HSE06@PBE predicts that Cs3Cl2Br (P-6m2) (+0.8% uniaxial strain along [0001]) has a theoretical bandgap of 5.67 eV.

PBEsol gives LaCoSn6 (P4/mmm) (at 1 GPa) a theoretical bandgap of 0.00 eV.

PBEsol+DMFT predicts that Cu2AgO4 (Imma) (-1.5% biaxial strain in the (010) plane) has a theoretical bandgap of 0.00 eV.

DD-r²SCANH predicts that TiCaSrO4 (Cmcm) (on the lattice of SrCaGeO4) has a theoretical bandgap of 4.18 eV.

r²SCAN+rVV10 gives In3Au3Ni3Pd (P3m1) (-2.4% biaxial strain in the (0001) plane, other dimensions held) a theoretical bandgap of 0.00 eV.

evGW0@PBEsol gives SrBa2P2O8 (R-3m) a theoretical bandgap of 8.17 eV.

HSE06 gives PtCo4Nb (F-43m) (-1.5% biaxial strain in the (001) plane) a theoretical bandgap of 0.00 eV.

RS-DDH predicts that Zn4CdMgSe6 (P3m1) has a theoretical bandgap of 2.09 eV.

B1WC predicts that GaCdZnLiSe4 (I-4) has a theoretical bandgap of 2.40 eV.

DD-RSH-CAM gives ordered W0.5Mo0.5O3 (P3m1) (P3m1 order with 67% unlike pairs) a theoretical bandgap of 3.98 eV.

HSE06 predicts that Ag3HgSe2 (R32) has a theoretical bandgap of 0.00 eV.

HSE06 predicts that SnPbSe2 (P-1) has a theoretical bandgap of 1.02 eV.